Computed values

According to HSE, ordered ZnSe0.6Te0.4 (R3m) has a calculated smallest direct gap of 1.381 eV. At the HSE level, UCuGa (P63/mmc) (remark: doubtful: it includes the strain energy of another functional's geometry) shows a formation energy of -0.35 eV/atom. According to TPSS, a (110)-oriented surface of Pb3SnSe3Te (P4mm) (15.7 Å thick) has an electron affinity of 3.79 eV. At the r²SCAN level, a (10-11)-oriented surface of Pt3Te2 (R32) (14.1 Å thick) shows a work function of 4.54 eV. At the r²SCAN level, Al-site Si (next to 3 P and 1 Sb) in ordered AlP0.2As0.2Sb0.6 (R3m) (1 in every 20 substituted) shows a lattice constant a of 4.209 Å, a lattice constant c of 51.25 Å, a mean distance from the doped site to its 4 nearest neighbours of 2.529 Å and a change in volume per atom of -0.072 %. According to r²SCAN, Hf2WTiO8 (C2) has a lattice constant a of 5.558 Å, a lattice constant b of 10.15 Å and a lattice constant c of 5.557 Å. At the r²SCAN level, Au-site Pt (site 2 of 3) in Pd6Au5Zn (Immm) (dopant: Pt, 10%) shows a density of states within about 0.4 eV of the Fermi level of 0.687 states/eV per atom. According to r2SCAN-L, AlGeTe3 (P-31m) has a hole mass (harmonic mean over directions) of 0.364 m_e. According to vdW-DF2, BaLaAgS3 (P21/m) has a hole mass (harmonic mean over directions) of 0.764 m_e. According to HSE, a (10-10)-oriented surface of MgPb3S4 (R-3m) (3.5 Å thick) has a calculated band gap of 1.03 eV. According to GGA-PBEsol, NiVO4 (C2/m) has a magnetic moment of 0.09 μB/atom. At the rev-vdW-DF2 level, TaNbCN (P3m1) shows a density of states within about 0.2 eV of the Fermi level of 0.510 states/eV per atom and a mean Fermi velocity of 3.791 10⁵ m/s. According to TASK, Te-site Br (site 4 of 4) in ordered In0.625Ga0.375Te0.5Se0.5 (Pm) (1 in every 8 substituted) (remark: doubtful: the moment doesn't fit the electron count, so bands are partly filled on this k-mesh) has a calculated widest gap near the Fermi level of 0.611 eV and a calculated gap between filled and empty levels of 0.000 eV. At the SevenNet-0 (machine-learned potential) level, the neutral Pd vacancy in ScPdGa (P-6m2) (supercell size: 36 atoms, reference: pure elements) shows a formation energy of 1.89 eV. At the v2-sregTM level, Se-site Cl (site 5 of 5) in ordered Hf0.75Ti0.25Se1.25Te0.75 (P3m1) (dopant: Cl, 5%) shows a density of states within about 0.4 eV of the Fermi level of 0.348 states/eV per atom. According to r²SCAN, a (100)-oriented surface of YHfNi (P4/nmm) (13.3 Å thick) has a calculated band gap of 0.00 eV. According to r²SCAN, the neutral Au vacancy (next to 3 Au, 3 Ge and 8 Sc) in Sc4Au3Ge (R-3m) (supercell size: 32 atoms, reference: pure elements) has a formation energy of 1.62 eV. According to PBEsol+DMFT, Mn-site As in manganese mononitride (MnN) (I4/mmm) (1 in every 16 substituted) has a largest lasting moment of a d shell in the paramagnet of 3.603 μB and a largest instantaneous moment of a d shell of 3.809 μB. According to MACE-MPA-0 (machine-learned potential), a (110)-oriented surface of CdSn4Te5 (I4) (7.0 Å thick) has a surface energy of 0.17 J/m2. At the r²SCAN level, a (010)-oriented surface of Au2GaSn2 (Cmc21) (6.5 Å thick) shows a surface energy of 0.61 J/m2. According to rVV10, a 2D sheet of Hf2ZrS3Se3 (P31m) (2-layer slab) has a cleavage energy of 0.40 J/m2. At the GGA-PBEsol level, the (100) surface of Zr3Se (I-4) (11.0 Å film) shows a work function of 3.37 eV. According to OFR2, Ti2Ge (I4/mmm) has a density of states within about 0.4 eV of the Fermi level of 0.981 states/eV per atom. At the r²SCAN level, CsKNa2Te2 (P-3m1) shows a hole mass (harmonic mean over directions) of 0.792 m_e. According to RS-DDH, Ge-site Pd (site 1 of 2) in ordered Zr0.5Ti0.5GeO4 (Cmm2) (1 in every 4 substituted) has a calculated widest gap near the Fermi level of 2.866 eV and a calculated gap between filled and empty levels of 2.866 eV. At the r²SCAN level, a (001)-oriented surface of ScZr2Co (Pnma) (8.5 Å thick) shows a surface energy of 1.77 J/m2. According to HSE, Au-site Zn (next to 7 In and 1 Sb) in Au3In4Sb2 (P3m1) (1 in every 12 substituted) (remark: doubtful) has a substitution energy of 0.83 eV. According to r²SCAN, a 2D sheet of ZrTeS4 has a lattice constant a of 3.742 Å, a lattice constant b of 6.591 Å and a height between the outermost atoms of 2.943 Å. At the HSEsol level, UWN4 (P4/mmm) shows a volume of 10.5 Å³/atom. According to EV93, a (010)-oriented surface of dinickel boride (Ni2B) (Pnma) (9.6 Å thick) has a work function of 4.24 eV. At the DSH level, Sc-site Cd in Sc3GaO6 (R-3) (1 in every 12 substituted) shows a calculated widest gap near the Fermi level of 5.027 eV, a calculated gap between filled and empty levels of 1.865 eV, a net spin moment of the cell of 1 μB and a largest spin moment on one atom of 0.548 μB. According to HSE, MgPbSnSe3 (P3m1) has a volume of 25.8 Å³/atom.